Relaxed structures from a DFT study of Sr on Al's site in Ga3AlAs4 (P-43m)

They can include metastable forms and reference structures, such as a clean host or a free molecule. Learned potentials proposed many of the starting structures, and made any amorphous part.

A periodic cell (Al5As24Ga18Sr, charge +3), relaxed in HSE06 with forces of up to 0.14 eV/Å left:
48
Lattice="-5.6712 -5.6712 5.6712 -5.6712 5.6712 5.6712 -5.6712 0 -11.3425" pbc="T T T"
As -7.08 1.394 -7.093
As -9.966 -1.471 -7.037
Ga -8.385 -2.818 -5.735
Al -5.648 -0.017 -5.713
Ga -8.558 2.87 -5.749
As -9.891 1.394 -4.298
As -7.028 -1.388 -4.239
As -9.512 -3.932 -3.891
As -13.073 3.847 -3.925
Ga -2.877 -0.117 -2.953
Ga -8.487 0.007 -2.872
Ga -5.674 2.81 -2.86
Ga -11.36 -2.765 -2.765
Ga -11.255 2.712 -2.785
As -7.069 -4.213 -1.414
As -9.89 -1.362 -1.402
As -4.25 -1.442 -1.432
As -12.758 1.308 -1.415
As -7.072 1.395 -1.433
As -9.913 4.207 -1.402
Ga -8.503 -2.82 -0.022
Al -5.646 0.001 -0.046
Ga -8.483 2.78 -0.011
Al -11.331 -0.023 0.058
Sr -0.441 0.41 0.356
As -9.941 -4.234 1.357
As -12.755 -1.474 1.385
As -7.101 -1.378 1.372
As -9.905 1.402 1.409
As -4.242 1.385 1.396
As -7.061 4.186 1.391
Ga -5.58 -2.807 2.715
Ga -8.48 0.012 2.835
Ga -11.318 2.809 2.806
Ga -14.106 -0.13 2.876
Ga -2.899 -0.009 2.897
Ga -5.594 2.864 2.863
As -7.465 -3.893 3.785
As -9.973 -1.368 4.192
As -7.042 1.404 4.22
As -4.346 4.33 4.333
Al -11.4 -0.035 5.647
Ga -8.544 2.727 5.594
Ga -8.607 -2.751 5.652
Al -5.688 0.016 5.684
As -7.072 -1.444 7.052
As -9.934 1.311 7.065
Ga -8.542 -0.106 8.538

A periodic cell (Al5As24Ga18Sr, charge +1, atomic moments summing to 1.1 μB), relaxed in HSE06:
48
Lattice="-5.6712 -5.6712 5.6712 -5.6712 5.6712 5.6712 -5.6712 0 -11.3425" pbc="T T T"
As -7.103 1.339 -7.107
Sr -11.274 -5.056 -5.731
Ga -8.377 -2.774 -5.712
Al -5.645 -0.007 -5.714
Ga -8.509 2.774 -5.702
As -9.932 1.391 -4.257
As -4.286 1.419 -4.295
As -7.026 -1.376 -4.236
As -9.474 -3.883 -3.786
Ga -2.943 -0.137 -2.939
Ga -11.376 2.797 -2.854
Ga -14.165 -0.113 -2.826
Ga -8.524 -0.008 -2.846
Ga -5.688 2.82 -2.843
Ga -11.399 -2.783 -2.718
As -7.067 -4.253 -1.364
As -4.262 -1.469 -1.388
As -9.935 -1.367 -1.358
As -12.759 1.355 -1.421
As -7.104 1.406 -1.443
As -9.941 4.186 -1.408
Al -5.676 0.008 -0.063
Ga -8.517 -2.832 0.003
Ga -8.51 2.79 0.004
Al -11.354 0.021 0.06
As -12.761 -1.462 1.391
As -7.105 -1.366 1.368
As -4.266 1.34 1.406
As -9.922 1.406 1.449
As -7.076 4.193 1.41
Ga -5.634 -2.781 2.715
Ga -2.839 -0.107 2.807
Ga -5.649 2.776 2.832
Ga -14.08 -0.135 2.947
Ga -8.51 -0.006 2.862
Ga -11.337 2.814 2.851
As -7.552 -3.892 3.804
As -4.219 4.145 4.216
As -4.277 -1.463 4.276
As -10 -1.378 4.251
As -7.086 1.39 4.261
Ga -8.64 -2.782 5.715
Al -11.367 0.005 5.725
Al -5.663 -0.009 5.662
Ga -8.487 2.794 5.707
As -7.053 -1.462 7.045
As -9.901 1.356 7.115
As -7.091 4.199 7.089

A periodic cell (Al5As24Ga18Sr, charge +2, atomic moments summing to 1.7 μB), relaxed in HSE06 with forces of up to 0.11 eV/Å left:
48
Lattice="-5.6712 -5.6712 5.6712 -5.6712 5.6712 5.6712 -5.6712 0 -11.3425" pbc="T T T"
As -7.099 1.394 -7.132
Ga -8.562 2.871 -5.752
Ga -8.364 -2.785 -5.743
Al -5.651 0.012 -5.738
As -7.009 -1.382 -4.278
As -9.876 1.375 -4.306
As -9.511 -3.956 -3.942
Ga -2.91 -0.103 -2.979
Ga -8.469 -0.013 -2.874
Ga -5.664 2.807 -2.88
Ga -11.341 -2.759 -2.76
Ga -14.24 -0.099 -2.76
Ga -11.225 2.697 -2.787
As -7.073 1.412 -1.462
As -9.885 -1.368 -1.396
As -4.25 -1.428 -1.428
As -12.742 1.326 -1.419
As -9.903 4.229 -1.426
Al -5.663 0.024 -0.054
Ga -8.48 -2.839 -0.033
Al -11.318 -0.009 0.047
Ga -8.484 2.794 -0.024
Sr -0.514 0.467 0.499
As -9.935 -4.245 1.333
As -7.075 -1.384 1.347
As -12.74 -1.474 1.363
As -9.898 1.414 1.412
As -4.25 1.396 1.4
As -7.059 4.193 1.392
Ga -5.601 -2.789 2.704
Ga -8.478 -0.007 2.805
Ga -11.315 2.823 2.809
Ga -14.052 -0.112 2.885
Ga -2.947 -0.036 2.911
Ga -5.61 2.875 2.881
As -7.42 -3.949 3.828
As -9.967 -1.381 4.19
As -7.046 1.383 4.211
As -4.316 -1.471 4.316
As -12.712 1.422 4.258
As -4.395 4.351 4.387
Ga -8.571 2.693 5.568
Ga -8.606 -2.753 5.661
Al -11.369 -0.029 5.669
Al -5.706 -0.005 5.701
As -7.104 -1.438 7.095
As -9.925 1.319 7.089
As -7.415 3.794 7.413

A periodic cell (Al5As24Ga18Sr, charge +2, atomic moments summing to 0.5 μB), relaxed in DD-RSH-CAM with forces of up to 0.17 eV/Å left:
48
Lattice="-5.6712 -5.6712 5.6712 -5.6712 5.6712 5.6712 -5.6712 0 -11.3425" pbc="T T T"
Ga -8.541 -0.018 -8.469
As -7.068 1.386 -7.122
As -9.927 -1.413 -7.018
Ga -8.345 -2.744 -5.694
Al -5.623 0.005 -5.73
Ga -8.54 2.832 -5.733
Al -11.372 -0.012 -5.63
As -9.878 1.353 -4.281
As -6.994 -1.345 -4.248
As -9.569 -4 -4
As -13.058 3.774 -3.939
Ga -2.862 -0.032 -2.93
Ga -11.376 -2.802 -2.832
Ga -14.261 -0.104 -2.751
Ga -8.464 -0.005 -2.812
Ga -5.671 2.82 -2.846
Ga -11.249 2.629 -2.736
As -9.908 -1.409 -1.42
As -4.224 -1.423 -1.428
As -12.776 1.307 -1.363
As -7.065 1.421 -1.409
As -9.91 4.227 -1.444
Ga -8.493 -2.838 -0.018
Al -11.32 -0.04 0.032
Al -5.645 0.007 -0.047
Ga -8.499 2.829 -0.003
Sr -0.528 0.369 0.333
As -9.941 -4.239 1.358
As -12.727 -1.492 1.36
As -7.07 -1.383 1.352
As -9.931 1.419 1.389
As -4.238 1.386 1.392
As -7.06 4.219 1.415
Ga -5.53 -2.731 2.738
Ga -14.059 -0.114 2.835
Ga -8.52 -0.003 2.771
Ga -11.326 2.834 2.819
Ga -5.622 2.84 2.873
As -7.416 -3.832 3.821
As -10.007 -1.332 4.2
As -7.042 1.336 4.192
As -12.741 1.428 4.249
As -4.368 4.281 4.369
Ga -8.541 2.667 5.537
Ga -8.664 -2.718 5.653
Al -11.403 0.006 5.677
As -7.132 -1.429 7.078
As -9.925 1.337 7.09

A periodic cell (Al5As24Ga18Sr, charge +1), relaxed in DD-RSH-CAM:
48
Lattice="-5.6712 -5.6712 5.6712 -5.6712 5.6712 5.6712 -5.6712 0 -11.3425" pbc="T T T"
As -7.115 1.375 -7.062
Ga -8.51 -2.624 -5.721
Al -5.637 0.025 -5.662
Ga -8.598 2.721 -5.628
As -7.054 -1.347 -4.231
As -10.005 1.36 -4.19
As -9.574 -3.724 -3.763
Ga -5.669 -2.834 -2.828
Ga -8.498 0.003 -2.782
Ga -2.854 0.01 -2.845
Ga -11.442 2.833 -2.836
Ga -5.693 2.836 -2.839
Ga -11.507 -2.715 -2.737
As -7.065 -4.232 -1.357
As -4.238 -1.447 -1.426
As -7.09 1.433 -1.407
As -9.98 4.237 -1.412
As -9.966 -1.348 -1.338
As -12.842 1.409 -1.345
Al -5.678 -0.043 -0.072
Ga -8.528 -2.826 0.015
Sr -16.243 0.079 0.03
Ga -8.521 2.838 -0.004
Al -11.415 0.029 0.063
As -4.227 1.326 1.298
As -9.941 -4.241 1.414
As -12.85 -1.425 1.403
As -7.114 -1.368 1.367
As -1.405 -1.407 1.407
As -9.959 1.427 1.408
As -7.112 4.232 1.419
Ga -5.767 2.623 2.695
Ga -5.777 -2.842 2.774
Ga -8.55 -0.002 2.803
Ga -2.828 -0.023 2.806
Ga -14.151 -0.011 2.938
As -4.016 3.821 3.842
As -7.1 -4.265 4.226
As -9.989 -1.38 4.226
As -4.346 -1.38 4.198
As -7.144 1.382 4.266
Ga -8.558 -2.846 5.548
Al -11.36 -0.032 5.708
Al -5.697 0.01 5.651
Ga -8.49 2.841 5.728
As -7.128 -1.424 7.008
As -9.97 1.405 7.085
Ga -8.492 0.011 8.46

A periodic cell (Al5As24Ga18Sr, atomic moments summing to 0.6 μB), relaxed in DD-RSH-CAM:
48
Lattice="-5.6712 -5.6712 5.6712 -5.6712 5.6712 5.6712 -5.6712 0 -11.3425" pbc="T T T"
As -7.121 1.34 -7.125
Ga -8.35 -2.73 -5.693
Al -5.624 0.024 -5.746
Ga -8.541 2.806 -5.741
Sr -11.162 -5.234 -5.372
As -6.987 -1.329 -4.253
As -9.936 1.379 -4.277
As -4.279 1.411 -4.315
As -9.409 -3.743 -3.707
Ga -2.881 -0.019 -2.904
Ga -11.391 2.789 -2.867
Ga -5.672 2.816 -2.853
Ga -11.48 -2.729 -2.766
Ga -8.498 0.003 -2.827
As -9.94 4.208 -1.451
As -9.947 -1.379 -1.384
As -4.246 -1.441 -1.427
As -12.756 1.359 -1.397
As -7.08 1.411 -1.429
Al -5.655 -0.006 -0.052
Ga -8.512 -2.843 -0.009
Al -11.352 0.002 0.039
Ga -8.505 2.823 -0.01
As -7.1 -1.368 1.337
As -12.756 -1.478 1.36
As -9.947 1.421 1.404
As -4.265 1.365 1.391
As -7.096 4.21 1.417
Ga -5.742 -2.843 2.722
Ga -8.533 -0.006 2.797
Ga -11.339 2.828 2.842
Ga -5.642 2.803 2.842
Ga -14.074 -0.107 2.871
Ga -2.931 -0.114 2.874
As -7.259 -4.156 4.047
As -9.991 -1.384 4.222
As -7.099 1.383 4.241
As -4.235 4.196 4.203
As -4.34 -1.506 4.294
As -12.725 1.399 4.294
Ga -8.592 -2.849 5.573
Al -11.364 -0.039 5.703
Al -5.695 -0.024 5.662
Ga -8.503 2.805 5.69
As -7.14 -1.432 7.012
As -9.951 1.369 7.068
As -7.2 4.141 7.171
Ga -8.523 -0.031 8.501

A periodic cell (Al5As24Ga18Sr, charge -1), relaxed in DD-RSH-CAM:
48
Lattice="-5.6712 -5.6712 5.6712 -5.6712 5.6712 5.6712 -5.6712 0 -11.3425" pbc="T T T"
As -7.076 1.373 -7.1
Al -5.633 0.016 -5.723
Ga -8.517 2.81 -5.718
Sr -11.347 -5.456 -5.601
Ga -8.378 -2.737 -5.637
As -9.94 1.396 -4.259
As -6.992 -1.322 -4.236
As -12.911 4.071 -4.083
As -9.61 -3.959 -3.971
Ga -2.878 -0.009 -2.91
Ga -11.31 -2.804 -2.75
Ga -5.675 -2.837 -2.82
Ga -8.499 0.006 -2.811
Ga -11.427 2.73 -2.796
As -7.06 -4.256 -1.354
As -4.235 -1.433 -1.424
As -7.081 1.437 -1.428
As -9.948 4.215 -1.439
As -9.943 -1.347 -1.344
As -12.78 1.342 -1.338
Al -5.661 0.006 -0.078
Ga -8.507 -2.82 -0.003
Ga -8.509 2.841 -0.002
Al -11.36 -0.003 0.081
As -7.082 -1.34 1.336
As -4.231 1.348 1.337
As -9.949 -4.247 1.355
As -12.786 -1.44 1.424
As -9.942 1.437 1.422
As -7.073 4.209 1.432
Ga -5.707 -2.803 2.726
Ga -11.342 -2.839 2.82
Ga -8.525 0.007 2.806
Ga -5.591 2.743 2.8
Ga -14.136 -0.003 2.903
Ga -2.878 -0.041 2.87
As -7.332 -4.028 3.966
As -4.15 4.115 4.113
As -10.002 -1.349 4.237
As -7.08 1.397 4.249
As -4.293 -1.448 4.281
Ga -8.589 -2.801 5.588
Al -11.376 -0.004 5.715
Al -5.682 -0.031 5.674
Ga -8.511 2.799 5.703
As -7.073 -1.458 7.054
As -9.945 1.366 7.087
Ga -8.481 -0.035 8.479

A periodic cell (Al5As24Ga18Sr, charge +3), relaxed in DD-RSH-CAM:
48
Lattice="-5.6712 -5.6712 5.6712 -5.6712 5.6712 5.6712 -5.6712 0 -11.3425" pbc="T T T"
Ga -8.528 -0.005 -8.477
As -7.056 1.37 -7.093
As -9.961 -1.389 -7.03
As -9.977 4.295 -7.028
Ga -8.455 -2.815 -5.769
Al -5.645 -0.045 -5.702
Ga -8.538 2.831 -5.745
As -9.868 1.351 -4.29
As -4.286 1.418 -4.307
As -7.051 -1.412 -4.244
As -9.534 -3.964 -3.938
As -13.054 3.817 -3.921
Ga -2.837 -0.057 -2.94
Ga -11.386 -2.813 -2.823
Ga -14.204 -0.051 -2.799
Ga -8.467 -0.012 -2.815
Ga -11.188 2.711 -2.792
Ga -5.672 2.814 -2.84
As -4.255 -1.399 -1.451
As -7.058 -4.237 -1.392
As -9.91 -1.408 -1.417
As -12.734 1.338 -1.408
As -7.07 1.403 -1.398
As -9.888 4.238 -1.419
Ga -8.509 -2.843 -0.012
Al -11.323 -0.038 0.04
Al -5.652 -0.006 -0.031
Ga -8.497 2.814 0.001
Sr -0.445 0.344 0.3
As -12.731 -1.496 1.363
As -7.106 -1.396 1.378
As -9.932 1.411 1.396
As -4.249 1.375 1.399
As -7.055 4.192 1.416
Ga -5.532 -2.75 2.756
Ga -14.054 -0.121 2.836
Ga -8.522 0.002 2.8
Ga -11.336 2.818 2.824
Ga -5.62 2.832 2.887
As -7.432 -3.842 3.809
As -10.004 -1.343 4.201
As -7.078 1.379 4.228
Ga -8.564 2.78 5.561
Ga -8.662 -2.734 5.652
Al -11.399 -0.023 5.685
Al -5.723 0.021 5.713
As -7.108 -1.449 7.055
As -9.933 1.35 7.07

A periodic cell (Al5As24Ga18Sr, charge +1, atomic moments summing to 1.1 μB), relaxed in DD-RSH-CAM:
48
Lattice="-5.6712 -5.6712 5.6712 -5.6712 5.6712 5.6712 -5.6712 0 -11.3425" pbc="T T T"
As -7.049 1.328 -7.084
Sr -11.045 -5.265 -5.932
Ga -8.35 -2.732 -5.677
Al -11.3 -0.026 -5.693
Al -5.602 -0.023 -5.696
Ga -8.411 2.738 -5.619
As -4.271 1.413 -4.273
As -12.73 4.276 -4.277
As -7.007 -1.345 -4.216
As -9.918 1.371 -4.242
As -9.588 -3.861 -3.858
Ga -11.384 2.819 -2.887
Ga -11.468 -2.739 -2.76
Ga -2.962 -0.113 -2.837
Ga -14.168 -0.033 -2.842
Ga -8.495 -0.003 -2.79
Ga -5.68 2.821 -2.835
As -7.068 -4.255 -1.362
As -4.278 -1.502 -1.357
As -9.942 -1.39 -1.364
As -12.749 1.375 -1.4
As -7.075 1.41 -1.403
As -9.937 4.198 -1.431
Ga -8.512 -2.841 0.005
Al -11.349 0.002 0.043
Al -5.668 -0.018 -0.039
Ga -8.514 2.819 -0.005
As -12.759 -1.417 1.434
As -7.121 -1.368 1.37
As -9.939 1.418 1.418
As -4.292 1.356 1.402
As -7.126 4.232 1.434
Ga -5.714 -2.811 2.73
Ga -8.542 -0.002 2.823
Ga -2.831 -0.039 2.818
Ga -5.788 2.722 2.805
Ga -11.345 2.818 2.845
Ga -14.144 -0.035 2.918
As -7.509 -3.951 3.947
As -4.054 3.92 4.052
As -4.268 -1.47 4.248
As -10.029 -1.351 4.239
As -7.128 1.352 4.301
Ga -8.688 -2.741 5.701
Al -11.39 -0.006 5.727
Ga -8.474 2.822 5.754
As -7.094 -1.41 7.022
As -9.95 1.367 7.112

A periodic cell (Al5As24Ga18Sr, charge +2, atomic moments summing to 1.7 μB), relaxed in DD-RSH-CAM:
48
Lattice="-5.6712 -5.6712 5.6712 -5.6712 5.6712 5.6712 -5.6712 0 -11.3425" pbc="T T T"
As -7.084 1.366 -7.147
As -9.974 -1.451 -6.982
Ga -8.538 2.836 -5.75
Ga -8.326 -2.745 -5.703
Al -5.63 0.02 -5.74
As -6.984 -1.341 -4.259
As -9.864 1.348 -4.304
As -9.52 -3.981 -3.983
Ga -2.878 -0.042 -2.935
Ga -5.664 2.823 -2.857
Ga -11.339 -2.803 -2.789
Ga -8.46 -0.006 -2.823
Ga -11.183 2.71 -2.802
As -9.897 -1.39 -1.405
As -4.228 -1.43 -1.42
As -12.75 1.357 -1.43
As -7.068 1.429 -1.427
As -9.888 4.254 -1.44
Al -5.651 0.015 -0.057
Ga -8.491 -2.837 -0.017
Al -11.325 -0.002 0.004
Ga -8.498 2.828 -0.006
Sr -0.523 0.43 0.452
As -9.94 -4.241 1.349
As -12.713 -1.484 1.33
As -7.063 -1.384 1.344
As -9.931 1.423 1.387
As -4.243 1.371 1.407
As -7.067 4.212 1.415
Ga -5.551 -2.745 2.734
Ga -14.035 -0.119 2.827
Ga -8.517 -0.007 2.764
Ga -11.326 2.837 2.818
Ga -2.929 -0.084 2.914
Ga -5.624 2.843 2.88
As -7.411 -3.878 3.843
As -9.998 -1.342 4.196
As -7.054 1.336 4.192
As -12.737 1.428 4.245
As -4.388 4.303 4.389
Ga -8.576 2.63 5.553
Ga -8.661 -2.73 5.663
Al -11.411 -0.014 5.671
Al -5.727 -0.014 5.722
As -7.127 -1.448 7.103
As -9.955 1.311 7.092
As -7.4 3.762 7.388
Ga -8.595 -0.103 8.595

A periodic cell (Al5As24Ga18Sr, charge +1, atomic moments summing to 1.1 μB), relaxed in HSE06:
48
Lattice="-5.6712 -5.6712 5.6712 -5.6712 5.6712 5.6712 -5.6712 0 -11.3425" pbc="T T T"
As -7.117 1.338 -7.105
Ga -8.377 -2.782 -5.699
Al -5.657 -0.009 -5.716
Ga -8.514 2.774 -5.696
As -9.936 1.386 -4.254
As -4.29 1.41 -4.296
As -12.724 4.239 -4.284
As -7.029 -1.38 -4.23
As -9.477 -3.887 -3.774
Ga -2.944 -0.142 -2.939
Ga -11.383 2.806 -2.863
Ga -14.168 -0.119 -2.817
Ga -8.527 -0.01 -2.842
Ga -5.689 2.819 -2.845
Ga -11.399 -2.788 -2.711
As -7.068 -4.257 -1.359
As -4.255 -1.474 -1.383
As -9.937 -1.37 -1.355
As -12.753 1.354 -1.419
As -7.104 1.407 -1.442
As -9.949 4.182 -1.404
Al -5.67 0.011 -0.067
Ga -8.519 -2.835 0.005
Ga -8.512 2.789 0.007
Al -11.355 0.02 0.065
As -12.766 -1.461 1.397
As -7.101 -1.365 1.359
As -4.264 1.341 1.411
As -7.076 4.191 1.413
As -9.923 1.408 1.453
Ga -5.634 -2.784 2.703
Ga -2.831 -0.117 2.799
Ga -5.648 2.774 2.835
Ga -8.508 -0.011 2.858
Ga -11.338 2.814 2.86
Ga -14.084 -0.139 2.956
As -7.564 -3.883 3.786
As -10.002 -1.377 4.247
As -4.224 4.142 4.221
As -4.281 -1.467 4.279
As -7.089 1.387 4.26
Sr -5.579 -5.001 5.572
Ga -8.643 -2.788 5.707
Al -11.364 0.004 5.728
Al -5.672 -0.013 5.668
Ga -8.467 2.808 5.714
As -7.061 -1.472 7.05
As -9.892 1.354 7.107

A periodic cell (Al5As24Ga18Sr, charge +1, atomic moments summing to 1.1 μB), relaxed in DD-RSH-CAM with forces of up to 0.17 eV/Å left:
48
Lattice="-5.6712 -5.6712 5.6712 -5.6712 5.6712 5.6712 -5.6712 0 -11.3425" pbc="T T T"
As -7.089 1.35 -7.091
As -9.904 4.222 -7.106
Ga -8.33 -2.742 -5.697
Al -5.635 0.001 -5.703
Ga -8.537 2.806 -5.726
As -12.719 -1.486 -4.277
As -9.923 1.372 -4.273
As -4.253 1.388 -4.276
As -7.002 -1.349 -4.22
As -9.424 -3.915 -3.81
Ga -2.91 -0.193 -2.902
Ga -11.377 2.805 -2.89
Ga -14.165 -0.057 -2.838
Ga -8.495 0.002 -2.811
Ga -5.668 2.811 -2.847
Ga -11.323 -2.822 -2.71
As -4.272 -1.49 -1.371
As -12.738 1.367 -1.424
As -7.075 1.412 -1.419
As -9.968 4.171 -1.401
As -9.921 -1.369 -1.348
Ga -8.51 -2.85 -0.002
Al -11.362 0.009 0.043
Al -5.658 0.009 -0.043
Ga -8.508 2.804 0.003
As -7.104 -1.369 1.348
As -12.746 -1.49 1.374
As -9.94 1.409 1.42
As -4.273 1.368 1.418
As -7.054 4.178 1.409
Ga -5.695 -2.823 2.704
Ga -2.844 -0.06 2.828
Ga -8.524 0.003 2.815
Ga -11.345 2.81 2.846
Ga -14.125 -0.209 2.908
Ga -5.637 2.805 2.886
As -7.595 -3.908 3.809
As -10.017 -1.348 4.226
As -4.289 -1.49 4.266
As -12.77 1.387 4.269
As -7.089 1.372 4.27
Sr -5.66 -5.004 5.66
Ga -8.68 -2.738 5.695
Al -11.388 0.003 5.706
Al -5.668 -0.044 5.666
Ga -8.471 2.808 5.724
As -9.925 1.354 7.085
As -7.099 4.225 7.095
